Computed values

crystal & symmetry & case & functional & V/N [A^3/atom] \\
\hline
trigonal Sn$_3$Pb$_2$Si$_3$ & P3m1 & - & DFT (r2SCAN) & 30.5 \\
rhombohedral niobium gallium carbide & R-3m & - & MS-PBEl & 14.6 \\
tetragonal BeLiVO$_4$ & I-4 & - & r²SCAN+D3(BJ) & 10.8 \\
monoclinic AlZn$_3$P$_2$ & C2/m & - & PET-MAD-S 1.6 (machine-learned potential) & 16.1 \\
tetragonal Hf$_3$Zn$_2$Sn & P4/mmm & - & DFT (r2SCAN) & 19.0 \\
Ag2Zn2TeO6 & C2/m & at 16 GPa & OFR2 & 11.3 \\
MgZn2CdTe4 & Pm & - & MS-PBEl & 31.9 \\
hexagonal BaPt$_3$Cu$_2$ & P6/mmm & - & PET-OMat-S (machine-learned potential) & 18.5 \\